Computed values

Crystal	Case	Theory	Remark	Vertical level above valence band of Si (charge 0 to -1) [eV]	Relaxation energy after the vertical transition (charge 0 to -1) [eV]	Mass-weighted displacement ΔQ between the charge states (0/-1) [amu^½ Å]
an O dangling bond (backed by one Si) near the interface of SiO2 on Si(110)	5.8 Å into the amorphous SiO2 from interface 1	HSE06	one site in one model; one charge is only metastable; this method missed its lab check; includes rebonding	1.08	1.49	10.3